Simulation summary

We ran r2SCAN ΔSCF on r2SCAN+rVV10 geometries on a surface O atom (bonded to Si, and to Si of the adsorbate; 0.4 Å below the adsorbate-free surface's top heavy atom) beside the adsorbed product of the step O-SiH2I* + H2O → O-SiH2(OH)* + HI (earlier: SiH2I2 binds at O-H and loses I as HI) on amorphous SiO2 with 4.1 OH per nm² (coverage 0.69 per nm²) (remark: its lab check passed, but had no case like this; one small patch, and a learned potential made the glass; the surface is metastable, as it has a lower form; the product may have lower forms) and found that its EB(O 1s) (adsorbate-free surface E_vac = 0, calibrated to one experimental line) is 538.14 eV, its EB(O 1s) − EB(substrate O 1s) is -0.06 eV, its O 1s core-level shift excluding final-state screening, relative to the same line of the substrate is -0.23 eV and its O 1s core-level shift from the substrate line (final-state part only) is 0.17 eV.

We ran HSE06 ΔSCF on r2SCAN+rVV10 geometries on a surface O atom (bonded to 3 Al; accepting an H bond from O; 2.9 Å below the adsorbate-free surface's top heavy atom) beside intact adsorbed GaCl3 on a-Al2O3 functionalized with OH at 7.2 groups/nm² (surface coverage 0.90 nm⁻²) (remark: its lab check passed, but had no case like this; one small patch, and a learned potential made the glass; the surface is metastable, as it has a lower form; a bond of the surface opens) and found that its EB(O 1s) (adsorbate-free surface E_vac = 0, calibrated to one experimental line) is 535.89 eV and its EB(O 1s) − EB(substrate O 1s) is -0.10 eV.

When a surface O atom (bonded to 3 Hf, and to Si of the adsorbate; 1.2 Å below the adsorbate-free surface's top heavy atom) beside reacted SiH3Cl (split into SiH3 (on Hf and O) and Cl (on Hf)) on hydroxylated monoclinic HfO2 (-111) facet with 2.3 terminal OH and 2.3 μ-OH groups per nm² (surface coverage 0.76 nm⁻²) is calculated with PBEsol ΔSCF on r2SCAN+rVV10 geometries (remark: its lab check passed, but had no case like this; other products may be lower), the EB(O 1s) (adsorbate-free surface E_vac = 0, calibrated to one experimental line) is 535.84 eV and the EB(O 1s) − EB(substrate O 1s) is 0.49 eV.